DFT results

crystal  space group  system  theory  Bayesian error estimate for the CO adsorption energy (BEEF-vdW) [eV]
hexagonal InZr3N2(0001) surface  P6_3/mmc, no. 194  slab: large  the study of adsorption in BEEF-vdW (on RPBE's structures)  0.29